Computed values

revPBE run on PtSSe (P21/m), P substituting for Se, 12.5% P (remark: doubtful: the average over energy may be far from the value at the Fermi level itself, and can even change the other way) finished: density of states within about 0.4 eV of the Fermi level = 0.189 states/eV per atom